formula  symmetry  theory  result
rhombohedral MgO₆PbVZn  R3  DFT (r2SCAN)  heat of formation -2.03 eV atom⁻¹
tetragonal Ge₂Mg  I4/mmm  DFT (LDA)  volume 18.6 Å3/atom